First-principles data

compound; space group; system; method; bond distance r_Mg–F (bond with the largest elongation, shear strain 0%) [Å]; bond distance r_Mg–F (bond with the largest elongation, shear strain 1.4%) [Å]; bond distance r_Mg–F (bond with the largest elongation, shear strain 3.5%) [Å]; bond distance r_Mg–F (bond with the largest elongation, shear strain 7%) [Å]; bond distance r_Mg–F (bond with the largest elongation, shear strain 10.5%) [Å]; bond distance r_Mg–F (bond with the largest elongation, shear strain 14%) [Å]
MgF2 (magnesium fluoride); P4_2/mnm; rutile-type structure, shear on (110) along [001], other stresses relaxed; r²SCAN; 1.975; 1.975; 1.977; 1.985; 1.997; 2.016